{"compound": "SiO2 on Si(001) under 1.5% biaxial tension", "system": "Si atom (bonded to 1 H at 1.49 Å and 4 O at 1.69 to 1.75 Å; bonded to the added H; 4.3 Å into the amorphous SiO2 from the interface) at interstitial H (charge -1; 5.3 Å into the amorphous SiO2 from the interface) in a stack", "method": "PBEsol ΔSCF on HSE06 geometries", "remark": "atoms' shifts narrowly missed their lab check; one small model of the interface; the frozen core made Si's shifts 12% too large in test molecules", "Si 2p BE shift vs. the same atom without the defect [eV]": -2.24, "Si 2p core-level shift in the initial-state approximation, with respect to the same atom in the absence of the defect [eV]": -2.08, "screening part of the defect-induced Si 2p core-level shift (same atom, with vs. without the defect) [eV]": -0.16}